- Ga<sub>4</sub>SnAs<sub>2</sub>Se [I-42m, No. 121]: DFT-r2SCAN mean electron mass 0.04 m_e
- MgZn<sub>4</sub>SeTe<sub>4</sub> [R3m, No. 160]: DFT-r2SCAN mean electron mass 0.17 m_e
- InSb<sub>3</sub>STe<sub>2</sub>Se<sub>3</sub> [Cm, No. 8]: optB88-vdW mean electron mass 0.26 m_e
- ordered Al0.25In0.25Ga0.5OF [Amm2]: DFT (LDA) mean electron mass 0.32 m_e